Computed values

r²SCAN predicts that PdNi$_3$Ge$_2$Si$_2$ (#6) (remark: doubtful: it includes the strain energy of another functional's geometry) has a formation energy of -0.36 eV/atom.

GGA-PBE gives NaAuC$_2$N$_2$ (#148) a formation energy of -0.10 eV/atom.